Computed values

Within DFT-r2SCAN, Cs5RbO (Immm) is found to have a lowest of the three principal plasma energies of 1.33 eV, a second-highest principal plasma energy divided by the highest of 0.97, a flat-surface absorptance averaged over the solar spectrum of 60 %, a T_vis (daylight, 10 nm thick film) of 91 %, a localised surface plasmon Q factor (−ε_1/ε_2) for 633 nm light of 0.71 and a reflectance at 633 nm of 38 %.